Calculated properties

ZrSnTe4 (Cmc2_1) was studied in PET-OMat-S+D3(BJ) (machine-learned potential), where its formation energy per atom equals -0.56 eV atom⁻¹.

Within MS-PBEl, Ta2VRu3 (P63/mmc) (remark: doubtful: it includes the strain energy of another functional's geometry) is found to have a formation energy per atom of -0.26 eV atom⁻¹.